First-principles data

## a-InGaZnO (In:Ga:Zn = 2:3:1), O atom (bonded to 2 In and 1 Ga at 1.86 to 2.11 Å), defect-free, quenched sample 6
LAK on r2SCAN geometries results
remark: such values missed their lab check; a learned potential made the glass
quadrupole coupling C_Q of ¹⁷O: 4.38 MHz

## diamond cubic Si, boron at a substitutional site adjacent to an iron interstitial, net spin 4 μB at charge +1 and 3 μB at charge 0
DD-r2SCAN results
remark: such values missed their lab check
vertical emission energy if radiative (electron capture at charge +1): 1.03 eV
vertical photoionization energy (hole release from charge +1): 0.12 eV

## monoclinic HfO2, barium substituting for hafnium adjacent to tungsten substituting for hafnium, charge -1, spin 1/2, about C1 symmetry, nucleus: Hf with 7 O at 2.06 to 2.19 Å, 3.24 Å from the atom with the most spin
PBEsol on HSE06 geometries results
net spin on the atom (in its Voronoi cell): 0.006 electrons

## β-Si3N4(0001) with 6.0 OH and 6.0 NH per nm², etch step (*N)2(*NH)SiF + HF(g) + NH3(g) → (*N)(*NH)SiF2 + *NH + NH3(g) (HF breaking the Si-N back bond (to *N), with NH3 as the proton's relay), 1.50 nm² cell
HSE06-D3(BJ)//r2SCAN+rVV10 with a CCSD(T) cluster correction results
remark: not checked against measurements; a proton is already shared or passed in the adsorbed state; the surface is metastable, as it has a lower form
co-adsorption energy of both molecules before reaction (negative if bound): -1.15 eV

## amorphous Si2N2O with surface concentrations [NH2] = 1.7 nm⁻², [OH] = 3.4 nm⁻² and [NH] = 3.4 nm⁻², etch step (*NH)2(*O)Si(OH) + HF(g) + NH3(g) → (*NH)(*O)SiF(OH) + *NH2 + NH3(g) (HF breaking the Si-N back bond, with NH3 as the proton's relay), at the Si that starts bonded to O at 1.62, O at 1.66, N at 1.70 and N at 1.73 Å, whose 1.73 Å bond breaks, 1.18 nm² cell
r2SCAN+rVV10 results
remark: one patch of a glass that a learned potential made; one site of one small amorphous model; the surface is metastable, as it has a lower form
zero-point correction to the transition-state energy (relative to the separated reactants): 0.25 eV

## SiH3N(CH3)2 on the Si-terminated (10-12) surface of NbSi2 precovered with 6.5 Br/nm², 1.53 nm² cell
r2SCAN+rVV10//rev-vdW-DF2 results
remark: the same calculation in rev-vdW-DF2 missed its lab check on clean surfaces; the surface itself rearranges
adsorption energy (negative if bound): -0.41 eV

## a-InZnO (In:Zn = 5:1), In atom (bonded to 5 O and 1 H; to 5 O without the defect; 2.00 Å from the defect) at an O vacancy holding two H (charge 0; as two H on metals; the missing O was bonded to 3 In; nearest metals In at 2.0 Å, In at 2.3 Å, In at 2.5 Å, Zn at 2.9 Å and In at 3.4 Å)
LAK on r2SCAN geometries results
remark: such values missed their lab check, which had only other elements; a learned potential made the glass; the sign means little, as η is near 1
quadrupole coupling C_Q of ¹¹⁵In: -43 MHz

## Al,Ta-codoped polar orthorhombic HfO2 (Pca2₁) with 6.25% Al and 6.25% Ta on the cation sites, (001) film at 0% biaxial strain, one quasi-random Hf28Al2Ta2O64 cell, lowest unconstrained path found for polarization reversal in 32 formula units
r2SCAN+rVV10 results
remark: not checked against measurements
switching barrier: 45.2 meV per formula unit

## gaseous RuF5, name: ruthenium pentafluoride
binary-encounter-Bethe (BEB) theory on Hartree-Fock orbitals with an ωB97M-V threshold results
remark: not checked against measurements; its ionization threshold is unsure
total electron-impact ionization cross section at 15 eV: 0.0315 Å²
total electron-impact ionization cross section at 20 eV: 0.391 Å²

## amorphous Ga-Zn oxide (Ga:Zn = 1:2), O atom (bonded to 1 Ga and 3 Zn at 1.84 to 2.19 Å), defect-free, quenched sample 5
r2SCAN with semicore states results
remark: such values missed their lab check; a learned potential made the glass
quadrupole coupling C_Q of ¹⁷O: -2.07 MHz

## O_i near the SiO2/4H-SiC interface, polar (0001) and (000-1) faces, 2.2 Å into the 4H-SiC from interface 2, the C face, (000-1), of 4H-SiC against SiO2, bonded to 3 Si at charge +2, bonded to 1 C + 2 Si at charge -2
HSE results
remark: one site in one model; involves a charge that breaks a bond of the interface's own; the defect moves or rebonds away from this site; its depth differs with its charge; this method missed its lab check
isotropic C-13 hyperfine coupling of the atom with the most spin (charge state +1): 82.6 MHz

## α-cristobalite SiO2(101) with 4.9 single silanols per nm², O atom (in C6H13O3V; bonded to C and V; accepting an H bond from O) of the adsorbed product of the step O-VO(OiPr)2* + H → O-VO(OiPr)(OCMe2)* + H2 (earlier: VO(OiPr)3 binds at O-H and loses OiPr as iPrOH), coverage 0.61 per nm²
PBEsol ΔSCF on r2SCAN+rVV10 geometries results
remark: not checked against measurements; the product may have lower forms
core-level O 1s binding-energy shift (relative to O bonded to C and V in gaseous VO(OiPr)3): -0.51 eV